(0001)-oriented Re surface (P6$_3$/mmc), 11.2 Å film | r2SCAN | computed E$_g$: 0.00 eV; vs experimental value: bulk Re (phase not stated): band gap = 0 eV (a metal, no gap)
(11-20)-oriented ordered Sn$_{0.25}$Si$_{0.25}$Ge$_{0.5}$ surface (R3m), 6.2 Å film, hydrogen-capped | PBEsol | E$_{vac}$ − E$_{CBM}$: 3.42 eV